Simulation summary

Hf5Ga3Si (P63/mcm) by r²SCAN -> density 11.23 g/cc, cohesion energy 5.57 eV per atom, N(EF) 0.61 per eV per atom
AlLaN₂ (I4̄2d, #122) by r²SCAN -> cell volume per atom 14.1 Å^3/atom
Pb2GaF7 (P-1), element: F, temperature: 800, vacancies: 0 by PET-MAD, by classical dynamics (remark: an upper limit) -> log10 of the F tracer diffusivity D* (or its upper limit) from 800 K MD simulations of the pristine crystal with a universal ML force field -6.24 cm²/s, log ionic conductivity log₁₀ σ_F at 800 K, or its upper bound, from universal-potential MD simulations of the ideal crystal -1.36 S/cm
GaAlS3 (R-3m) by HSE -> calculated Eg^dir 2.90 eV
B₆Ni₂Tb (Immm, #71) by GGA-PBEsol (remark: 4f moments left out) -> net spin moment 0.00 μB/atom
orthorhombic Ge₂Mo (001) by r²SCAN -> vacuum work function 4.73 eV
DyMo2Ga4 (I4/mmm) by r²SCAN -> density 8.98 g/cc, E_hull (compound itself excluded from the hull) 24 meV/atom, N(EF) 0.46 per eV per atom
3-fold VO beside the dopant in Sc-doped polar HfO₂ with Δμ(O) = −3 eV by r2SCAN (Freysoldt) -> first-electron thermal trap depth below the CBM 1.85 eV, first-electron relaxation energy 1.00 eV, BE 0.860 eV
PbUO4 (R-3m), element: O, temperature: 1200, vacancies: 2 by PET-OMat corrected by r2SCAN, by classical dynamics -> log O-ion conductivity (or upper bound) at 1200 K with 2% O vacancies 0.47 log₁₀ of S/cm, O diffusion activation energy Ea (2% of O sites vacant, MD with a DFT-corrected MLIP) 0.42 eV
AlBr₆Na₃ (R3̄, #148) by HSE -> calculated bandgap 4.70 eV
LaAuPb (P-62m), no spin by r²SCAN -> cell volume per atom 27.1 Å^3/atom
AsGeTi (P4/nmm, #129) by r²SCAN -> cell volume per atom 16.6 Å^3/atom